ThNAt in #129
functional: rVV10
volume: 28.0 Å³ per atom

BaCaCdSb2 in Cmc21
functional: DFT-HSE06
lattice constant a: 4.757 Å
lattice constant b: 18.80 Å
lattice constant c: 7.474 Å
density: 5.300 g/cm³
mean distance to the nearest neighbour: 3.073 Å
shortest distance between two atoms: 2.867 Å

titanium(II) telluride (TiTe) in #129
functional: r2SCAN+D3(BJ)
lattice constant a: 3.559 Å
lattice constant c: 7.023 Å
density: 6.550 g/cm³
mean distance to the nearest neighbour: 2.800 Å
mean spacing of the layers: 7.023 Å

CaFeCoC2 in #119
functional: DFT-PBEsol
volume: 11.3 Å³ per atom